trigonal calcium europium phosphide Ca2EuP2 in P-3m1, No. 164 / r2SCAN+rVV10 / Ca–P nearest-neighbor distance: 2.81 Å / Eu–P nearest-neighbor distance: 3.18 Å
orthorhombic calcium tin telluride Ca5Sn2Te2 in Cmce, No. 64 / r2SCAN+rVV10 / electron effective mass m_e* along the c direction: 0.55 m₀ / b-axis electron effective mass: 0.65 m₀ / effective mass of electrons along the crystallographic a axis: 9.7 m₀